| formula | symmetry | system | functional | remark | result |
|---|---|---|---|---|---|
| FeAl2 | Fddd | (001) surface, ending in FeAl2 over FeAl2, from the bulk band edges | HSE06 hybrid DFT | - | EA 4.08 eV |
| Zr3Te | I-4 | neutral Zr vacancy, site 8g at 0.02 0.14 0.23, Zr-rich | r2SCAN meta-GGA | - | formation energy 1.16 eV |
| polar orthorhombic HfO2 | Pca21, #29 | pair made of Mg on the Hf site and Ti on the Hf site | r2SCAN meta-GGA | Mg_Hf–Ti_Hf(-4) may not be converged | E_bind (isolated defects minus complex) for Mg_Hf′′ + Ti_Hf′′ → (Mg_Hf-Ti_Hf)′′′′ -0.56 eV |
| ScSb3Te6 | R-3m, #166 | hole trapped by its own lattice distortion | r²SCAN+rVV10 | no self-trapped carrier was found | self-trapping energy 0.00 eV |
| SO3 | P21/c, #14 | neutral S vacancy defect, S-rich | r²SCAN+rVV10 | - | formation energy before relaxation 11.96 eV; change in total magnetization 0.0 Bohr magnetons |
| wurtzite ZnO | P63mc, #186 | pair made of Ga on the Zn site and a H interstitial | HSE06 hybrid DFT | at or just beyond a band edge in HSE06 | transition level (+2/0) above E_v 2.63 eV; transition level (+2/0) below E_c -0.10 eV |
| Hf3ScS6 | C2/m, #12 | (001) facet, terminated by half a layer of Hf, with 3 S beneath | r2SCAN meta-GGA | - | change in distance of the outermost Hf atoms from the slab midplane on relaxation -0.53 angstrom |
| Ru2CaBa3O9 | P63/mmc, #194 | (10-10) facet, terminated by half a layer of Ba2Ca2, with O beneath | r2SCAN meta-GGA | - | change in distance of the outermost Ba atoms from the slab midplane on relaxation -0.34 angstrom; change in distance of the outermost Ca atoms from the slab midplane on relaxation -0.12 angstrom |